Computed values

lone Co atom adsorbed on Pt(111) with both in-plane lattice constants expanded by 3% / DFT-PBEsol / shortest distance to an Pt atom at the transition state of the lowest-barrier hop: 2.30 Å / height above the topmost atom of the clean surface at the saddle point of the lowest-barrier hop: 1.56 Å / Bader partial charge at the lowest-barrier hop's transition state: 0.50 e / Hirshfeld spin moment (absolute value) of the diffusing adatom at the top of the lowest hopping barrier: 2.24 μ_B